r²SCAN predicts that Hg3S2Te [#186] has an enthalpy of formation of -0.18 eV per atom.
PET-OMAD-S (machine-learned potential) predicts that WMoRu4Rh2 [Amm2] has an enthalpy of formation of -0.17 eV per atom.
PET-OMat-S (machine-learned potential) predicts that BaCo2SbAs [#107] has an enthalpy of formation of -0.48 eV per atom.
HSE06 predicts that Zr4CdSiC2 [#187] (remark: doubtful: it includes the strain energy of another functional's geometry) has an enthalpy of formation of -0.77 eV per atom.